Calculations on a neutral Hg vacancy (next to 4 Se) in Cd2Hg2Se3Te in P3m1 (32-atom cell, from the pure elements) with PET-OMat-S (machine-learned potential) yield a defect formation energy of 1.79 eV.
Calculations on substitutional S on the P site (SP) (next to 1 P and 3 Pd) in Au1 P8 Pd3 in R-3 (12.5% S-doped) with GGA-PBEsol yield a density of states within about 0.4 eV of the Fermi level of 0.411 states/eV per atom.
With GGA-PBEsol, we obtain for a (0 0 1)-oriented Ca1 In2 Pd1 surface in Cmcm (slab thickness = 3.9 Å) a surface energy of 1.17 J/m2.
Calculations on Cd2 Se1 Te1 in I-42d with GGA-PBEsol yield a calculated band gap of 0.50 eV.